First-principles data

- powellite (CaMoO4), under +6.75% shear between [110] and [001]: HSE06 hybrid DFT nearest-neighbor distance averaged over all atoms 1.868 angstrom, shortest Mo–X distance (X in the first shell) 1.760 angstrom, distance from molybdenum to the furthest atom in its first coordination sphere 1.770 angstrom
- Sr2RuFeO6 (space group C2/m): HSE06 hybrid DFT largest atomic spin magnetic moment 4.053 Bohr magnetons
- LiBa2O6I (space group Fm-3m): DFT-LDA polycrystalline shear modulus in the Voigt-Reuss-Hill approximation 60.58 GPa, VRH-averaged elastic modulus E 152.2 GPa, c11 157.8 GPa, c12 77.26 GPa, c44 79.63 GPa
- tetragonal Dy2CuGa (space group P4/mmm), -2.25% [001] uniaxial strain, lateral dimensions fixed: DFT (PBEsol) (remark: not the ground state) nearest-neighbor distance averaged over all atoms 2.971 angstrom, shortest Cu–X distance (X in the first shell) 2.953 angstrom, distance from copper to the furthest atom in its first coordination sphere 2.953 angstrom